According to DFT-PBEsol, the Mo solute atom at the (111) surface of Rh (Fm3̄m) (Mo substituting for a surface-layer Rh atom at the foot of the close-packed B-type step (triangular microfacet) on unreconstructed vicinal (332), terrace width 12.3 Å, one Mo per 8.0 Å of step) has a Mo site moment, m(Mo) of 0.0 μ_B.